When palladium platinum nickel silicide (PdPtNi2Si4) [P1] (ordered P1 structure with 67% unlike-atom pairs) is calculated with hybrid DFT (HSE06) (remark: doubtful: it includes the strain energy of another functional's geometry), the ΔEf is -0.62 eV atom⁻¹.

When InAl3N3As [Cm] is calculated with hybrid DFT (HSE06), the ΔEf is -0.62 eV atom⁻¹.